First-principles data

1. tin germanide SnGe2 (P3m1), (11-20)-oriented surface, 8.6 Å film, hydrogen-capped: DFT (PBE) distance between the film's outermost nuclei other than H 6.542 Å, shortest distance between two atoms other than H 2.474 Å
2. intermetallic AuAgIn(110) (F-43m), 6.8 Å film: PET-OMat-S (machine-learned potential) surface energy 0.57 J/m2
3. BiSbSeTe2 (P2/m), 2D form, 2 layers: HSE03 ionization energy 5.21 eV
4. Ti4V4Mn4FeCo3 (I4mm): DFT (PBEsol) volume 12.0 Å³/atom
5. scandium chloride ScCl3 (R-3), 2D form, 2 layers: PBE+D3(BJ) electron affinity 4.32 eV
6. Sn3S2Se4 (Cm), sheet, 1 layer: DFT (r2SCAN) (remark: doubtful: it includes the strain energy of another functional's geometry) energy of formation -0.44 eV/atom
7. FeB-type HfSi (Pnma), Nb substituting for Hf, 12.5% Nb: DFT (r2SCAN) density of states within about 0.4 eV of the Fermi level 0.291 states/eV per atom
8. Zn3TeO6 (R3), neutral Te-site vacancy, 40-atom cell, from the pure elements: MACE-MPA-0 (machine-learned potential) defect formation energy 10.33 eV
9. zincblende HgTe, Bi replacing Te, 25% Bi: AM05 (remark: doubtful: the smearing may have much effect on the result) net spin moment of the cell 0.001 μB, largest spin moment on one atom 0.000 μB
10. Bi6Sb2SeS11, 2D form: DFT (r2SCAN) (remark: doubtful: it includes the strain energy of another functional's geometry) energy of mixing from Bi3SbSe6 and Bi3SbS6 as such sheets 6.339 meV/atom
11. InSb (P3m1), Al substituting for In, 1 in 18: MACE-MPA-0+D3(BJ) (machine-learned potential) substitution energy -0.10 eV
12. La2BiO2 (I4/mmm), neutral Bi vacancy, 25-atom cell, from the pure elements: DFT (PBEsol) defect formation energy 1.40 eV
13. intermetallic MgPt2Al (P21): PET-OMat-S (machine-learned potential) shear modulus (Hill average) 47.18 GPa, Young's modulus (Hill average) 127.6 GPa, Poisson's ratio (Hill average) 0.353, longitudinal speed of sound in a polycrystal 4.192 km/s, transverse speed of sound in a polycrystal 2.000 km/s, elastic Debye temperature 268.4 K
14. 3C-SiC(110), 9.3 Å film, hydrogen-capped: PBEsol+D3 (remark: doubtful: it includes the strain energy of another functional's geometry) surface energy relative to the bulk and H2 molecules 0.037 J/m²
15. GaSb (I-4m2), (100) surface, 8.3 Å film: DFT (PBEsol) work function 4.41 eV; vs experimental value: GaSb (F-43m): work function 4 eV (single crystal, (100) face, p-type)
16. hafnium zirconium oxide HfZr3O8 (I-42m), neutral Cu interstitial defect, 24-atom cell: DFT (PBE) largest shift of a host atom 0.269 Å
17. cobalt nickel silicide CoNiSi4 (P4/nmm): DFT (PBE) volume 13.0 Å³/atom
18. calcium nitride Ca2N (R-3m), (11-20)-oriented surface, 10.7 Å film: DFT (PBEsol) density of states within about 0.2 eV of the Fermi level 0.362 states/eV per atom
19. cesium potassium bromide CsKBr2 (R-3m): PET-MAD-S 1.6+D3(BJ) (machine-learned potential) energy of formation -2.17 eV/atom
20. MnFe2Ni3 (Pmmm), (110) surface, 4.0 Å film: DFT (PBEsol) surface energy 2.38 J/m2
21. WMoSeTe3 (P21/m), 2D form, 2 layers: r2SCAN+rVV10 mean distance to the nearest neighbour 2.628 Å, height between the outermost atoms 10.85 Å, mean spacing of the layers 7.141 Å
22. wurtzite AlN: HSE06@PBE computed band gap 5.39 eV; vs experimental value: band gap 6.1 eV
23. scandium gallium nitride Sc2GaN3 (Cmc21), Mg replacing Sc, 1 in 12: DFT (PBEsol) substitution energy 3.23 eV
24. OsSe2 (Pa-3), (001) surface, 5.9 Å film: DFT (PBEsol) mean distance to the nearest neighbour 2.402 Å, distance between the film's outermost nuclei 4.421 Å, shortest distance between two atoms 2.390 Å
25. Hf2ZrS2Se2Te2 (C2): hybrid DFT (HSE06) computed band gap 0.80 eV
26. α-WO3 (P4/nmm): DFT (LDA) computed band gap 0.41 eV; vs experimental value: WO3 (phase not stated): band gap 2.6 eV (direct)
27. ThSiO4 (I41/amd), (110) surface, 12.6 Å film: vdW-DF-cx electron affinity 2.92 eV
28. intermetallic FePtPdNi (Pmmm): DFT (PBEsol) density of states within about 0.4 eV of the Fermi level 0.950 states/eV per atom, spin polarisation near the Fermi level -49.95 %, shear modulus (Hill average) 95.31 GPa, Young's modulus (Hill average) 250.3 GPa, largest spin moment on one atom 3.120 μB, Poisson's ratio (Hill average) 0.313
29. Cd3ZnS3Se (R3m), neutral Cd-on-Zn antisite, 32-atom cell: DFT (r2SCAN) computed widest gap near the Fermi level 1.520 eV, computed gap between filled and empty levels 1.520 eV
30. niobium molybdenum nitride NbMoN2 (P-6m2), (11-20)-oriented surface, 4.3 Å film: DFT (PBEsol) density of states within about 0.2 eV of the Fermi level 0.733 states/eV per atom
31. titanium niobium tantalum carbide TiNb2TaC4 (P2/m), neutral Ta-site vacancy, 32-atom cell: DFT (r2SCAN) mean outward shift of the defect site's first shell of neighbours 0.059 Å, largest shift of a host atom 0.095 Å
32. intermetallic HfTiV2Zn12 (I4/mmm): DFT (LDA) (remark: doubtful: it includes the strain energy of another functional's geometry) energy of mixing from TiVZn6 and HfVZn6 in the P4/mmm structure 2.125 meV/atom